Simulation summary

Q: What does revTPSS give for tetragonal SrCaZr2O6 (P4/mmm) (remark: doubtful: it includes the strain energy of another functional's geometry)?
A: The enthalpy of formation is -3.23 eV per atom.

Task: estimate the MACE-MPA-0 (machine-learned potential) result for NbN (Fm-3m).
Answer: enthalpy of formation -0.93 eV per atom
When NbN (phase not stated) is measured, the formation enthalpy is -56.2 kcal/mol (298 K).

Task: estimate the DFT (PBE) result for monoclinic MnCdCu4Si2Se8 (Pm) (remark: doubtful: it includes the strain energy of another functional's geometry).
Answer: enthalpy of formation -0.34 eV per atom

Task: estimate the DFT-LDA result for monoclinic In3GaAs2Sb2 (Cm).
Answer: enthalpy of formation -0.16 eV per atom

Task: estimate the PET-OMat-S (machine-learned potential) result for trigonal InAlNSb (P3m1).
Answer: enthalpy of formation -0.01 eV per atom

Q: What does DFT (PBEsol) give for tetragonal Ti2MoNi (P4/mmm)?
A: The enthalpy of formation is -0.29 eV per atom.

Task: estimate the LAK result for rhombohedral TaNb2ZrN4 (R3m) (remark: doubtful: it includes the strain energy of another functional's geometry).
Answer: enthalpy of formation -1.19 eV per atom

Q: What does DFT (PBE) give for orthorhombic NbSnSi4Ge6 (C222)?
A: The enthalpy of formation is 0.24 eV per atom.